First-principles data

| Formula | Space group | Functional | Energy width ΔE of the hyperbolic window [eV] | avg. Im ε<sub>inter</sub> for λ from 800 to 2500 nm |
|---|---|---|---|---|
| tetragonal Ca<sub>2</sub>MgAu<sub>4</sub>Al<sub>3</sub> | P-4m2 | DFT (r2SCAN) | 0.00 | 45 |